DFT results

PBEsol gives RbK2B2Ta3O12 (Amm2) an E_mix (ref. K3B2Ta3O12 and Rb3B2Ta3O12, both P-62m) of 0.348 meV atom⁻¹.